Simulation summary

Pd3Si2 in R-3m, -2.4% biaxial strain in the (0001) plane / MACE-MPA-0 (machine-learned potential) / lowest optical phonon frequency at Γ (imaginary shown as negative) 61.18 1/cm
Pb4Hg2SnTe7 in R3m / MACE-MPA-0 (machine-learned potential) / lowest optical phonon frequency at Γ (imaginary shown as negative) -26.15 1/cm
cinnabar (HgS) in P3221, +2.25% shear strain between [0001] and [1-100] / r²SCAN+D3(BJ) / lowest optical phonon frequency at Γ (imaginary shown as negative) 36.39 1/cm
GaInSb2 in No. 115, +1.8% shear, axes [110] and [001] / r2SCAN / lowest optical phonon frequency at Γ (imaginary shown as negative) 38.06 1/cm